Formula & Space group & Method & Remark & Result \\
\hline
Sr2GeO4 & P21/c & r²SCAN & - & net spin moment 0.00 μ_B/atom \\
triclinic Li$_{2}$C$_{2}$O$_{4}$·10H$_{2}$O & P-1 & r2SCAN+rVV10 & - & ρ$_{calc}$ 1.55 g/cm^3; energy relative to competing phases 30 meV atom⁻¹; E$_{coh}$ 3.96 eV per atom \\
monoclinic Cr$_{4}$Si$_{3}$ & C2/m & r²SCAN & - & ρ$_{calc}$ 5.63 g/cm^3; energy relative to competing phases 37 meV atom⁻¹; E$_{coh}$ 4.18 eV per atom; density of states at the Fermi energy 0.46 per eV per atom \\
CrP2N5 & Pbam & r2SCAN+rVV10 & - & ρ$_{calc}$ 3.78 g/cm^3; energy relative to competing phases 160 meV atom⁻¹; E$_{coh}$ 4.74 eV per atom; density of states at the Fermi energy 0.26 per eV per atom \\
orthorhombic FeRhO$_{3}$ & Pna2$_{1}$ & r2SCAN+U & - & ρ$_{calc}$ 6.86 g/cm^3; energy relative to competing phases 33 meV atom⁻¹ \\
triclinic FeIn$_{2}$Se$_{3}$S & P1 & r2SCAN+rVV10 & - & ρ$_{calc}$ 5.02 g/cm^3; energy relative to competing phases 45 meV atom⁻¹; E$_{coh}$ 3.65 eV per atom \\
tetragonal AgCu$_{2}$AsS$_{4}$ (211) & I-42m & r2SCAN+rVV10 & may be polar & surface energy σ 0.57 J m⁻² \\
cubic Fe$_{7}$Ge & Fm-3m & r2SCAN+rVV10 & - & largest local moment 2.92 μB; magnetisation μ$_{0M}$ 2.27 T; magnitude of the spin polarization at the Fermi level 36 %; energy of the lowest non-ferromagnetic order relative to the ferromagnetic state 132 meV per magnetic atom \\